Calculated properties

Ba2MoWO6 [Fm-3m] by PET-OMat-S (machine-learned potential) → Voigt–Reuss–Hill shear modulus 43.52 GPa, polycrystalline Young's modulus (Hill) 118.6 GPa, highest Γ-point phonon frequency of the simulation cell 784.4 cm⁻¹, formation energy referenced to the Pm-3m phases of BaMoO$_{3}$ and BaWO$_{3}$ -61.30 meV/atom, Poisson's ratio ν$_{H}$ in the Hill approximation 0.363, polycrystalline longitudinal elastic wave velocity v$_{l}$ 5.220 km/s
BaZnIn$_{4}$ [Cmcm, orthorhombic] by hybrid DFT (HSE06) → theoretical bandgap energy 0.00 eV
Ti$_{6}$CuAl$_{5}$ [Cmmm, orthorhombic] by DFT (r2SCAN) → average DOS within approximately ±0.4 eV of the Fermi level 0.849 states/eV per atom
VW$_{2}$Si$_{6}$(010) slab [Immm, orthorhombic], slab thickness = 7.8 Å by DFT (PBEsol) → average DOS within approximately ±0.2 eV of the Fermi level 0.777 states/eV per atom
TiF, 2D sheet by DFT (LDA) → work function Φ 4.57 eV
Ti$_{2}$TaZn$_{6}$ [P6/mmm, hexagonal] by DFT (r2SCAN) → average DOS within approximately ±0.2 eV of the Fermi level 0.645 states/eV per atom
AlBNP [Pmc2$_{1}$, orthorhombic], neutral point defect B$_\text{Al}$, 64-atom simulation cell by PBE0 → theoretical width of the largest electronic gap close to E$_{F}$ 2.375 eV, theoretical highest occupied to lowest unoccupied eigenvalue gap 2.375 eV
Sc$_{3}$Ni$_{2}$Ga [P4/mmm, tetragonal], point defect Co$_\text{Ni}$, 1-in-8 replacement by MACE-MPA-0 (machine-learned potential) → substitution energy E$_{sub}$ 0.26 eV
Y$_{7}$Pd$_{2}$Se$_{2}$ [Imm2, orthorhombic] by hybrid DFT (HSE06) → average DOS within approximately ±0.4 eV of the Fermi level 0.652 states/eV per atom
TiSn2S6 [P-31m] by HSE06+D3 → theoretical bandgap energy 1.15 eV
Lu$_{2}$MoO$_{6}$(101) slab [I-42m, tetragonal], slab thickness = 11.6 Å by HISS → theoretical bandgap energy 5.39 eV
Hf$_{5}$TaRu$_{6}$(001) slab [Immm, orthorhombic], slab thickness = 20.3 Å by DFT (r2SCAN) → ⟨d$_{NN}$⟩ 2.721 Å, film thickness measured between the outermost atomic centers 18.33 Å, minimum nearest-neighbour distance 2.544 Å
Ba$_{3}$TiAl$_{2}$O$_{9}$ [P-3m1, trigonal] by MS2 (remark: doubtful: the average over energy may be far from the value at the Fermi level itself, and can even change the other way) → average DOS within approximately ±0.4 eV of the Fermi level 0.707 states/eV per atom
ZnInNO [Pmc21] by r2SCAN+D3(BJ) (remark: doubtful: it includes the strain energy of another functional's geometry) → formation energy per atom -0.87 eV/atom
ordered Ga$_{0.5}$Al$_{0.5}$P$_{0.5}$Sb$_{0.5}$ [Pm, monoclinic], point defect Se$_\text{Sb}$ (site 2 of 2), 1-in-8 replacement by DFT (r2SCAN) → substitution energy E$_{sub}$ -0.04 eV
Sc$_{4}$Pt$_{3}$Ga [R-3m, rhombohedral], point defect In$_\text{Ga}$, 1-in-4 replacement by BEEF-vdW (remark: doubtful: it includes the strain energy of another functional's geometry) → substitution energy E$_{sub}$ 0.57 eV
MgCu$_{2}$In [P6$_{3}$/mmc, hexagonal], neutral point defect Mg$_\text{Cu}$, 32 atoms per supercell, pure elements as reference by DFT (LDA) (remark: doubtful: it includes the strain energy of another functional's geometry) → formation energy 0.09 eV
Heusler alloy TiRu$_{2}$Ge(110) slab, slab thickness = 4.3 Å by r2SCAN+SOC → surface energy 2.29 J m-2
TiAl3-type TaPd$_{3}$, point defect Au$_\text{Pd}$ (site 2 of 2), 1-in-27 replacement by HLE17 → average DOS within approximately ±0.4 eV of the Fermi level 0.530 states/eV per atom
Ga4NAs3 [Pm] by DFT (r2SCAN) → lattice parameter a 6.228 Å, b-axis length 3.796 Å, unit-cell parameter c 6.594 Å
LaBrI2 [P21/m], (110) surface, 11.6 Å film by DFT (PBEsol) → surface energy 0.25 J m-2
Ti3Rh [Cmcm], (001) surface, 13.1 Å film by PET-OMAD-S (machine-learned potential) → surface energy 2.00 J m-2
Hf4Ti2SiGe3 [Amm2] by PET-OMat-S (machine-learned potential) → formation energy per atom -0.72 eV/atom
Ca$_{3}$Pd$_{2}$Au(010) slab [Cmmm, orthorhombic], slab thickness = 22.2 Å by DFT (r2SCAN) → surface energy 0.80 J m-2